Computed values

HSE06+rVV10 on r²SCAN+rVV10 geometries predicts that Ag adatom on free-standing graphene with a tetravacancy (one C and its three nearest neighbours removed) (remark: not checked against measurements; leaving the opening costs more) has a barrier to pass through the sheet from where it lands of 0.14 eV.
HSE06+rVV10 on r²SCAN+rVV10 geometries gives Cs (single atom) / free-standing 1L h-BN with tetravacancy (1 N + 3 adjacent atoms missing) (remark: not checked against measurements; leaving the opening costs more) a barrier to pass through the sheet from where it lands of 1.03 eV.
RPBE on r²SCAN+rVV10 geometries predicts that one Mg atom on free-standing graphene with a divacancy (remark: not checked against measurements; a trap on the path costs more to leave; leaving the opening costs more) has a barrier to pass through the sheet from where it lands of 0.32 eV.
RPBE on r²SCAN+rVV10 geometries gives one molybdenum atom on an unsupported 1T-PtSe2 monolayer with two selenium vacancies, one on each side, at the closest possible distance (remark: not checked against measurements; may not be converged; a trap on the path costs more to leave; leaving the opening costs more) a barrier to pass through the sheet from where it lands of 0.08 eV.
RPBE on r²SCAN+rVV10 geometries predicts that one Cr atom on a substrate-free 1T-PtS2 single layer with an isolated S vacancy in the upper atomic plane of S (remark: not checked against measurements; from below, a trap on the path costs more to leave; assumes that the spin changes freely) has a barrier to pass through the sheet from where it lands (from above) of 1.94 eV and a barrier to pass through the sheet from where it lands (from below) of 1.86 eV.
rev-vdW-DF2 on r²SCAN+rVV10 geometries gives one aluminum atom on an unsupported 1T-SnS2 monolayer with two sulfur vacancies, one on each side, at the closest possible distance (remark: not checked against measurements; a trap on the path costs more to leave) a barrier to pass through the sheet from where it lands of 1.51 eV.
RPBE on r²SCAN+rVV10 geometries gives one Mo atom on free-standing monolayer 1H-MoS2 with a 21.8° tilt boundary of pentagons and heptagons, with Mo-Mo bonds (remark: not checked against measurements; leaving the opening costs more) a barrier to pass through the sheet from where it lands of 0.67 eV.
HSE06+rVV10 on r²SCAN+rVV10 geometries predicts that one Sn atom on free-standing monolayer 1T-PtSe2 with one Se vacancy in the upper face (remark: not checked against measurements; from below, a trap on the path costs more to leave; leaving the opening costs more) has a barrier to pass through the sheet from where it lands (from above) of 1.83 eV and a barrier to pass through the sheet from where it lands (from below) of 0.92 eV.
HSE06+rVV10 on r²SCAN+rVV10 geometries gives one Mn atom on free-standing pristine monolayer 1H-MoTe2 (remark: not checked against measurements; a trap on the path costs more to leave) a barrier to pass through the sheet from where it lands of 1.13 eV.
rev-vdW-DF2 on r²SCAN+rVV10 geometries gives one Li atom on free-standing monolayer 1H-WS2 with O in place of one S of the upper face (remark: not checked against measurements) a barrier to pass through the sheet from where it lands (from above) of 5.47 eV and a barrier to pass through the sheet from where it lands (from below) of 5.09 eV.
HSE06+rVV10 on r²SCAN+rVV10 geometries gives single Na atom on suspended single-layer 1H-MoTe2 with one V_Te in the top face (remark: not checked against measurements) a barrier to pass through the sheet from where it lands (from above) of 3.63 eV and a barrier to pass through the sheet from where it lands (from below) of 3.63 eV.
rev-vdW-DF2 on r²SCAN+rVV10 geometries predicts that Al adatom on freestanding 1H-MoS2 (monolayer) with a triple S-column vacancy around one ring (remark: not checked against measurements; leaving the opening costs more) has a barrier to pass through the sheet from where it lands of 1.20 eV.
r²SCAN+rVV10 predicts that Pt single atom + V_Te(top) + V_Te(bottom), same column, in free-standing 1H-MoTe2 monolayer (remark: not checked against measurements; a trap on the path costs more to leave; leaving the opening costs more) has a barrier to pass through the sheet from where it lands of 0.43 eV.
rev-vdW-DF2 on r²SCAN+rVV10 geometries predicts that one Rh atom on free-standing monolayer 1H-MoS2 with Re in place of one Mo (remark: not checked against measurements) has a barrier to pass through the sheet from where it lands of 4.16 eV.
RPBE on r²SCAN+rVV10 geometries gives one Ca atom adsorbed on free-standing monolayer graphene with a pentagon-heptagon grain boundary of tilt angle 21.8° (remark: not checked against measurements) a barrier to pass through the sheet from where it lands of 9.05 eV.
rev-vdW-DF2 on r²SCAN+rVV10 geometries predicts that single Ca atom on a freestanding h-BN sheet, one layer thick, with a divacancy (remark: not checked against measurements; leaving the opening costs more) has a barrier to pass through the sheet from where it lands of 2.24 eV.
rev-vdW-DF2 on r²SCAN+rVV10 geometries gives Re single atom on freestanding 1H-MoS2 (monolayer) with a 21.8° tilt grain boundary of 5-7 dislocation cores and Mo-Mo bonds (remark: not checked against measurements; the saddle is unconfirmed; leaving the opening costs more) a barrier to pass through the sheet from where it lands of 0.73 eV.
rev-vdW-DF2 predicts that Ir single atom + V_S(top) + V_S(bottom), same column, in free-standing 1H-TaS2 monolayer (remark: not checked against measurements; leaving the opening costs more) has a barrier to pass through the sheet from where it lands of 1.52 eV.
r²SCAN+rVV10 predicts that one Cr atom on free-standing pristine monolayer 1T-HfS2 (remark: not checked against measurements; may not be converged; assumes that the spin changes freely) has a barrier to pass through the sheet from where it lands of 3.39 eV.
HSE06+rVV10 on r²SCAN+rVV10 geometries gives one iridium atom on an unsupported 1T-ZrS2 monolayer with two sulfur vacancies, one on each side, at the closest possible distance (remark: not checked against measurements; the empty opening is metastable; leaving the opening costs more) a barrier to pass through the sheet from where it lands of 1.71 eV.
HSE06+rVV10 on r²SCAN+rVV10 geometries gives an isolated Sc atom on suspended single-layer h-BN with a V_B defect whose 3 nearest-neighbour atoms are replaced by O (remark: not checked against measurements) a barrier to pass through the sheet from where it lands of 1.91 eV.
RPBE on r²SCAN+rVV10 geometries gives one Re atom on free-standing pristine monolayer GaS (remark: not checked against measurements; may not be converged; a trap on the path costs more to leave; the highest hop lies on one face, not in the crossing) a barrier to pass through the sheet from where it lands of 0.14 eV.
HSE06+rVV10 on r²SCAN+rVV10 geometries predicts that a single Cu adatom on free-standing pristine monolayer 1H-WSe2 under 4% biaxial tensile strain (remark: not checked against measurements) has a barrier to pass through the sheet from where it lands of 1.19 eV.
RPBE on rev-vdW-DF2 geometries predicts that one Hf atom on substrate-free monolayer 1H-TaS2 with one vacant Ta site (remark: not checked against measurements; a trap on the path costs more to leave; leaving the opening costs more) has a barrier to pass through the sheet from where it lands of 0.03 eV.
RPBE on r²SCAN+rVV10 geometries predicts that Ru single atom on defective free-standing 1H-MoSe2 monolayer with a seven-atom vacancy (1 Mo + its 6 Se neighbours) (remark: not checked against measurements; the empty opening is metastable; a trap on the path costs more to leave; leaving the opening costs more) has a barrier to pass through the sheet from where it lands of 0.81 eV.
RPBE on r²SCAN+rVV10 geometries gives one copper atom on an unsupported 1T-HfS2 monolayer with two sulfur vacancies, one on each side, at the closest possible distance (remark: not checked against measurements) a barrier to pass through the sheet from where it lands of 1.00 eV.
rev-vdW-DF2 on r²SCAN+rVV10 geometries gives an Ga atom adsorbed on divacancy-defective free-standing graphene (remark: not checked against measurements; a trap on the path costs more to leave; leaving the opening costs more) a barrier to pass through the sheet from where it lands of 0.55 eV.
r²SCAN+rVV10 predicts that Ag adatom on free-standing h-BN monolayer containing a four-atom nanopore (one N and its three nearest neighbours) with one H attached to each of its 6 rim atoms (remark: not checked against measurements) has a barrier to pass through the sheet from where it lands of 1.16 eV.
RPBE on r²SCAN+rVV10 geometries gives one Cs atom on free-standing graphene with a divacancy whose 4 rim atoms are replaced by O (remark: not checked against measurements) a barrier to pass through the sheet from where it lands of 5.72 eV.
rev-vdW-DF2 on r²SCAN+rVV10 geometries predicts that one Mo atom on free-standing monolayer h-BN with a four-atom hole (one N and its three neighbours) whose 6 rim atoms are replaced by O (remark: not checked against measurements; the top is a crossing of two electronic states; assumes that the spin changes freely) has a barrier to pass through the sheet from where it lands of 0.76 eV.
rev-vdW-DF2 on r²SCAN+rVV10 geometries gives one V atom on free-standing pristine monolayer 1H-WSe2 (remark: not checked against measurements; the top is a crossing of two electronic states; a trap on the path costs more to leave; assumes that the spin changes freely) a barrier to pass through the sheet from where it lands of 1.10 eV.
r²SCAN+rVV10 predicts that one indium atom on an unsupported GaS monolayer with one sulfur vacancy on the upper side (remark: not checked against measurements) has a barrier to pass through the sheet from where it lands (from above) of 2.84 eV and a barrier to pass through the sheet from where it lands (from below) of 2.64 eV.